When Ti2Nb5 (I4/mmm) is calculated with r2SCAN with spin–orbit coupling, the mL(Ti) with spins along the c direction is -0.020 Bohr magnetons and the Ti orbital moment for magnetization along [1 −1 0] is -0.020 Bohr magnetons.